At the DFT (r2SCAN) level, Ca3BeON2 in P4/mmm shows a conduction-band effective mass of 0.41 m0. According to DFT (r2SCAN), Mg2GeS4 in Pnma has an energy offset between the first and second valence bands of 0.00 eV. At the DFT (r2SCAN) level, MgNi₂In₂ in #59 shows a Drude plasma energy ħΩ_p of 5.83 eV, a root-mean-square Fermi velocity of 6.57 ×10⁵ m/s, a product of resistivity and mean free path of 9.92 ×10⁻¹⁶ Ω m², a lowest plasma frequency ω_p of 5.21 eV, a largest principal plasma frequency of 6.35 eV and a ρλ along the most favorable axis of 8.35 ×10⁻¹⁶ Ω m². According to hybrid DFT (HSE06), Fe2P5O16 in P2/c has a calculated smallest valence-to-conduction band separation at the same k-point of 0.47 eV.